1. PdNiScSi$_{3}$ [I4/mmm, no. 139]: DFT (r2SCAN) unscreened plasma energy of free electrons 3.53 eV, least unscreened plasma energy over polarisations 1.88 eV, lowest plasmon 18.30 eV, sunlight absorbed by an opaque piece 46 %, daylight through a 10 nm film 25 %, width of hyperbolic range 0.00 eV
2. Sn$_{2}$In$_{8}$Pd [C2/m, no. 12]: DFT (r2SCAN) absorption of a small sphere in water (400 to 700 nm) 7.1 μm²/μm³, absorption of a small sphere in water (700 to 1350 nm) 2.0 μm²/μm³
3. Ce$_{4}$SiBr$_{6}$ [Pbam, no. 55]: r²SCAN+U mean Bader charge (Ce) 1.63 e, mean Bader charge (Si) -2.06 e, mean Bader charge (Br) -0.74 e
4. Cu$_{2}$CaSrF$_{8}$ [I$\bar{4}$, no. 82]: r²SCAN+U nearest neighbours (Cu–F) 1.89 Å, nearest neighbours (Ca–F) 2.31 Å, nearest neighbours (Sr–F) 2.43 Å
5. AlScLa$_{2}$S$_{6}$ [P2$_{1}$/c, no. 14]: r²SCAN shifted to the HSE06 gap refractive index at long wavelengths 2.60, electronic permittivity 6.74, refractive index at 589 nm 2.77, birefringence at long wavelengths 0.033, birefringence at 589 nm 0.048, Abbe number 11
6. RuNaCs$_{2}$F$_{6}$ [Fm$\bar{3}$m, no. 225]: DFT (r2SCAN) field gradient Vzz (F) 12.4 ×10²¹ V/m², field gradient's asymmetry (F) 0.00
7. Co$_{2}$Fe [C2/m, no. 12]: DFT (r2SCAN) nearest neighbours (Fe–Co) 2.43 Å
8. Rh$_{5}$Sc$_{2}$GeB$_{2}$ [P4/mbm, no. 127]: DFT (r2SCAN) elastic constant (C11) 357 GPa, elastic constant (C12) 144 GPa, elastic constant (C13) 149 GPa, elastic constant (C33) 349 GPa, elastic constant (C44) 95.9 GPa, elastic constant (C66) 129 GPa
9. LiTa2Ru3 [P4/mmm]: DFT (r2SCAN) plasma frequency 4.86 eV, rms Fermi velocity 7.20 ×10⁵ m/s, resistivity times mean free path 15.6 ×10⁻¹⁶ Ω m², lowest plasma frequency 4.42 eV, highest plasma frequency 5.06 eV, resistivity times mean free path along best axis 14.5 ×10⁻¹⁶ Ω m²
10. OsO$_{2}$F$_{3}$ [P2$_{1}$/c, no. 14]: r²SCAN+rVV10 cohesive energy with spin-orbit coupling 4.32 eV/atom
11. Ag$_{4}$Mg$_{4}$Ba$_{5}$ [I4/m, no. 87]: DFT (r2SCAN) plasma frequency 2.72 eV, rms Fermi velocity 3.51 ×10⁵ m/s, resistivity times mean free path 25.5 ×10⁻¹⁶ Ω m², lowest plasma frequency 2.27 eV, highest plasma frequency 3.46 eV, resistivity times mean free path along best axis 17.6 ×10⁻¹⁶ Ω m²
12. Al$_{12}$Mn$_{5}$Eu$_{2}$ [R$\bar{3}$m, no. 166], Mössbauer signal from 151Eu nuclei: DFT (r2SCAN) field gradient's asymmetry (Eu) 0.00